optB88-vdW//rev-vdW-DF2 predicts that the reaction CH3C(CH2)N* + O* → CH3C(CH)N* + OH* on the W(110) surface (remark: the same calculation in rev-vdW-DF2 missed its lab check) has an activation barrier from the separately adsorbed reactants of 1.29 eV.
HISS predicts that Bi at the In position (Bi_In) in bixbyite indium oxide (on the In site with 6 O neighbours at a mean 2.19 Å, net spin 0 μB at charge +2 and 1 μB at charge +1, in a metastable form at charge +2) (remark: from an extrapolated curve; such values missed their lab check) has a relaxation energy (charge +1, from the geometry of charge +2) of 1.12 eV and a Huang Rhys factor (charge +1, from the geometry of charge +2) of 21.